When SrPdPt [Imma] is calculated with PET-OMat-S (machine-learned potential), the transverse sound velocity v_t of the polycrystalline aggregate is 1.928 km s⁻¹ and the elastic Debye temperature θ_D is 234.5 K.
When a (100) slab of RhAuPb4 [I422] (13.9 Å thick) is calculated with PET-OMat-S (machine-learned potential), the surface energy is 0.3 J/m^2.
We ran PBE on a (110) slab of gallium arsenide (12.2 Å thick) and found that its electron affinity (EA) is 4.1 eV. Experimentally, the (110) surface of GaAs (F-43m) has an electron affinity of 4.07 eV (single crystal, (110) face, photoelectric threshold minus gap).
When a (110) surface slab of Ni2ZnGa (t ≈ 8 Å, outermost Ga atoms replaced with In) is calculated with LDA, the electronic density of states near the Fermi level (within about 0.2 eV) is 0.520 states/eV per atom.
We ran LDA on a sheet of PtTeSe and found that its theoretical band gap is 1.0 eV.
When a 2D sheet of Al4InGaTe2Se4 is calculated with PBEsol (remark: doubtful), the CBM effective mass is 0.44 m0.
When a (100) slab of Li3In [I4/mmm] (8.4 Å thick) is calculated with vdW-DF-cx, the work function φ is 3.5 eV.
We ran vdW-DF-C09 on a substitutional bromine impurity at the selenium site (site 1 of 3) in Mo2Se3Te [P3m1] (doped at 1 in 12, biaxially strained by -3% in the (0001) plane) (remark: doubtful: it includes the strain energy of another functional's geometry) and found that its energy of substitution is 0.7 eV.
We ran r2SCAN on a (100) surface slab of iron diarsenide (t ≈ 10 Å, outermost As atoms replaced with Bi) and found that its electronic density of states near the Fermi level (within about 0.2 eV) is 0.570 states/eV per atom, its spin polarization near E_F is -16.88 % and its highest spin moment of any atom is 2.362 Bohr magnetons.
When a neutral platinum vacancy defect in LiMg2Pt [Fm-3m] (pure-element reservoirs, 32-atom supercell) is calculated with optB88-vdW (remark: doubtful: it includes the strain energy of another functional's geometry), the E_f is 3.0 eV.
We ran vdW-DF-cx on a sheet of SnCuO2 [P4mm] (1 layer) (remark: doubtful) and found that its electronic density of states near the Fermi level (within about 0.2 eV) is 0.249 states/eV per atom.
When the (010) surface of InGaAlAs3 [Imm2] (4.2 Å film) is calculated with PBE0@PBE, the theoretical minimum vertical band gap is 2.731 eV.
We ran PBE on a neutral chlorine vacancy defect in FePCl [Pmn2_1] (24-atom supercell) (remark: doubtful: the moment doesn't fit the electron count, so bands are partly filled on this k-mesh) and found that its total spin moment m_s of the cell is 0.857 Bohr magnetons and its highest spin moment of any atom is 0.403 Bohr magnetons.
We ran PET-OMat-S (machine-learned potential) on a neutral Cu vacancy (next to 3 S) in Cu2FeSSe2 [P3m1] (36-atom cell, from the pure elements) and found that its E_f is 0.7 eV.
When Fe7NiB4 [Amm2] is calculated with LDA, the magnetization M is 1.0 μ_B/atom.
We ran HSE06 on a (11-20) slab of ScAlN2 [R3m] (11.5 Å thick) and found that its ionisation energy is 4.7 eV.